First-principles data

MgZrZn2 [P4/mmm], (110) surface, 6.5 Å film by r²SCAN+SOC → work function φ 3.80 eV
MgO7Zn6 [R3, #146], neutral vacant Zn site (site 1 of 2), supercell size: 28 atoms, reference: pure elements by MACE-MPA-0+D3(BJ) (machine-learned potential) → E_form 4.87 eV